Simulation summary

Ca2CoMnO6 (space group R-3) / r²SCAN+U / energy of the lowest non-ferromagnetic order relative to the ferromagnetic state 1.6 meV per magnetic atom
V2FeH2 (space group I4/mmm, tetragonal) / r2SCAN meta-GGA / energy of the lowest non-ferromagnetic order relative to the ferromagnetic state -61 meV per magnetic atom
La2FePdO6 (space group C2/m, monoclinic) / r2SCAN meta-GGA (remark: the magnetic order is undecided) / energy of the lowest non-ferromagnetic order relative to the ferromagnetic state -0.1 meV per magnetic atom